Crystal	Symmetry	System	Functional	Remark	Result
InNb2Ti2	-	thin film exposing the (010) face, about 11 Å thick (on the ordered crystal's own axes)	PBEsol	-	calculated bandgap 0.00 eV
CoB	Pnma	(110) surface, 7.8 Å film	PET-OMat-S (machine-learned potential)	-	surface energy γ 2.61 J m⁻²
Ag4Sr2SbAs3	P-4m2, no. 115	neutral arsenic-site vacancy (V_As) (8-fold site), 30-atom cell, from the pure elements	OFR2	doubtful: it includes the strain energy of another functional's geometry	defect formation enthalpy ΔHf 0.29 eV
Pd2GdSi3	P6/mmm, no. 191	-	PET-OMat-S (machine-learned potential)	-	C44 27.70 GPa; highest Γ-point phonon frequency of the simulation cell 369.9 cm^-1; Voigt-Reuss-Hill Poisson ratio ν_VRH 0.342; aggregate compressional wave velocity VP 4.735 km s⁻¹; shear sound speed (polycrystalline) 2.320 km s⁻¹; Debye temperature from elastic constants 303.2 K